Calculated properties

Ge₃Te₄ [C2/m] (temperature: 300) was studied in r²SCAN+rVV10, where its τ_4ph⁻¹/τ_tot⁻¹ for heat-carrying modes (r2SCAN-BTE, T = 300 K) equals 10.7 % and its Λ at κ_cum/κ_L = 0.5 (r2SCAN phonon BTE, 300 K) equals 19.2 nm. Within r²SCAN+rVV10, Ag₂HgSnTe₄ [I4̄] (temperature: 300) is found to have a τ_4ph⁻¹/τ_tot⁻¹ for heat-carrying modes (r2SCAN-BTE, T = 300 K) of 36.1 % and a Λ at κ_cum/κ_L = 0.5 (r2SCAN phonon BTE, 300 K) of 19.1 nm. Within r²SCAN, Gd₃GaO [Pnma] (temperature: 300) is found to have a τ_4ph⁻¹/τ_tot⁻¹ for heat-carrying modes (r2SCAN-BTE, T = 300 K) of 4.5 % and a Λ at κ_cum/κ_L = 0.5 (r2SCAN phonon BTE, 300 K) of 29.4 nm. Within r²SCAN, orthorhombic CrVO4 [Cmcm] (temperature: 300) is found to have a τ_4ph⁻¹/τ_tot⁻¹ for heat-carrying modes (r2SCAN-BTE, T = 300 K) of 3.2 % and a Λ at κ_cum/κ_L = 0.5 (r2SCAN phonon BTE, 300 K) of 76.4 nm. Ce₆WO₁₂ [R3̄] (temperature: 300) was studied in r²SCAN, where its τ_4ph⁻¹/τ_tot⁻¹ for heat-carrying modes (r2SCAN-BTE, T = 300 K) equals 5.0 % and its Λ at κ_cum/κ_L = 0.5 (r2SCAN phonon BTE, 300 K) equals 33.5 nm. Sc₂InO [P6₃/mmc] (temperature: 300) was studied in r²SCAN, where its τ_4ph⁻¹/τ_tot⁻¹ for heat-carrying modes (r2SCAN-BTE, T = 300 K) equals 9.2 % and its Λ at κ_cum/κ_L = 0.5 (r2SCAN phonon BTE, 300 K) equals 23.8 nm. CuPt₂S₄ [Fd3̄m] (temperature: 300) was studied in r²SCAN, where its τ_4ph⁻¹/τ_tot⁻¹ for heat-carrying modes (r2SCAN-BTE, T = 300 K) equals 8.1 % and its Λ at κ_cum/κ_L = 0.5 (r2SCAN phonon BTE, 300 K) equals 81.0 nm. Within r²SCAN+rVV10, SrSbBr [C2/m] (temperature: 300) is found to have a τ_4ph⁻¹/τ_tot⁻¹ for heat-carrying modes (r2SCAN-BTE, T = 300 K) of 15.9 % and a Λ at κ_cum/κ_L = 0.5 (r2SCAN phonon BTE, 300 K) of 8.6 nm.